At the LDA (VWN) level, orthorhombic Ta2CuAl (Pmmm) shows an electronic density of states near the Fermi level (within about 0.2 eV) of 0.541 states/eV per atom and an average electron speed at the Fermi level of 3.816 10⁵ m/s.